crystal & symmetry & case & method & electron affinity [eV] \\
\hline
Ti3Pt2NiSi3 & Imm2 & (010) surface, 12.2 Å film & r2SCAN+rVV10 & 4.17 \\